Simulation summary

Formula, System, Method, Remark, Result
amorphous gallium zinc oxide (Ga:Zn = 1:5 in atomic ratio) with interstitial oxygen, "at a site where it rests at charge 0 as a peroxide ion, with O bonded to Zn at 2.02 Å, Zn at 2.03 Å, Zn at 2.10 Å, and O bonded to Zn at 1.96 Å, Zn at 2.16 Å", HSE06 hybrid DFT, "a learned potential made the glass; not checked against measurements, and a related check on crystals missed; a single hole may be bound too weakly; one site in one model; a lower form exists; includes a lasting rearrangement of the glass", (-1/-2) level's depth below the conduction band minimum 1.47 eV; (-1/-2) level relative to the valence band maximum 1.00 eV
substitutional defect (CH2)_N in an unsupported h-BN monolayer, -, r2SCAN+rVV10, the same atoms are lower as another defect; the conduction band edge is a weakly bound state; such values missed their lab check, (+1/0) level's depth below the conduction band minimum 3.38 eV; (0/-1) level's depth below the conduction band minimum 2.93 eV